First-principles data

SnAu2Mg4 (space group No. 166) by PBEsol → C33 77.11 GPa, C44 20.00 GPa, Poisson's ratio νH in the Hill approximation 0.377, longitudinal sound velocity vl (polycrystalline) 3.424 km/s, shear sound speed (polycrystalline) 1.523 km/s, Debye characteristic temperature from elastic data 186.7 K
TiZrAs2 (space group No. 186) by PBEsol → C33 215.7 GPa, C44 123.3 GPa, Poisson's ratio νH in the Hill approximation 0.260, longitudinal sound velocity vl (polycrystalline) 5.896 km/s, shear sound speed (polycrystalline) 3.356 km/s, Debye characteristic temperature from elastic data 421.4 K
PdTiGe (space group No. 186) by PBEsol → C33 167.9 GPa, C44 58.50 GPa, Poisson's ratio νH in the Hill approximation 0.328, longitudinal sound velocity vl (polycrystalline) 5.317 km/s, shear sound speed (polycrystalline) 2.688 km/s, Debye characteristic temperature from elastic data 359.2 K
Pd4Te (space group No. 114) by PBEsol → C33 165.6 GPa, C44 37.40 GPa, Poisson's ratio νH in the Hill approximation 0.408, longitudinal sound velocity vl (polycrystalline) 4.235 km/s, shear sound speed (polycrystalline) 1.671 km/s, Debye characteristic temperature from elastic data 220.8 K